Calculated properties

Li$_{2}$SeO$_{3}$ (space group #2) | r²SCAN+rVV10 | bulk elastic modulus 31 GPa
Ni$_{3}$InSnS$_{2}$ (space group #166) | DFT (r2SCAN) | bulk elastic modulus 87 GPa
SrF3 (space group Cmcm) | DFT (r2SCAN) | bulk elastic modulus 64 GPa
Rb2SiH2F4 (space group C2/m) | DFT (r2SCAN) | bulk elastic modulus 26 GPa
Zn$_{2}$GeAs$_{4}$ (space group #62) | DFT (r2SCAN) | bulk elastic modulus 59 GPa
difluorobenzene (space group #14) | r²SCAN+rVV10 | bulk elastic modulus 11 GPa
ScZrFeRh (space group #99) | DFT (r2SCAN) | bulk elastic modulus 137 GPa
La$_{6}$CS$_{5}$ (space group #12) | DFT (r2SCAN) | bulk elastic modulus 84 GPa